PET-OMAD-S (machine-learned potential) run on ordered W₀.₅Mo₀.₅Ge₂ (0 1 0) (space group Cmmm), 12.3 Å thick film finished: E_surf = 1.63 J/m^2
HSE06 run on Nb2CoAl3 (space group P63/mmc), (10-10) surface, 8.9 Å film finished: calculated band-gap energy = 0.00 eV
N12 run on rhombohedral Fe₁₇Y₂ (space group R3̄m), neutral Y-site vacancy, supercell of 38 atoms finished: density of states within about 0.4 eV of the Fermi energy = 1.182 states/eV per atom, electron spin polarization in an energy window around E_F = -27.45 %, net spin magnetization integrated over the cell = 79.79 Bohr magnetons, maximum spin magnetic moment on a single atom = 2.675 Bohr magnetons
BEEF-vdW run on SbSc₄Te₃ (space group Cmmm), substitutional As impurity at the Sb site, 1 of 4 replaced (remark: doubtful: it includes the strain energy of another functional's geometry) finished: substitutional energy = -1.13 eV
LDA run on ordered Mg₀.₇₅Zn₀.₂₅La (space group P4/mmm), neutral Zn-on-La antisite defect (14-fold site), supercell of 32 atoms finished: density of states within about 0.4 eV of the Fermi energy = 1.001 states/eV per atom
PBEsol run on AlSnS2 (space group I4/mcm), (100) surface, 11.7 Å film finished: E_surf = 0.15 J/m^2
LDA run on CoPt, (001) thin film, thickness ≈ 7 Å finished: work function φ = 5.86 eV
r2SCAN+D3(BJ)-ATM run on MoReS₄ (space group Pm), isolated sheet, 2 monolayers finished: conduction-band effective mass = 1.14 m0
HSE06 run on RbSb (0 0 1) (space group P2₁2₁2₁), 12.7 Å thick film finished: calculated band-gap energy = 1.31 eV; vs experimental value: bulk RbSb (P212121): band gap 0.88 eV
MVS run on rock-salt SrO (space group Fm-3m) finished: calculated band-gap energy = 3.90 eV; vs experimental value: band gap 5.8 eV
HSE06 run on VB (vanadium monoboride) (space group Pnma) finished: density of states within about 0.4 eV of the Fermi energy = 0.198 states/eV per atom
N12-SX run on Au3Cu (space group Pm-3m) finished: density of states within about 0.4 eV of the Fermi energy = 0.235 states/eV per atom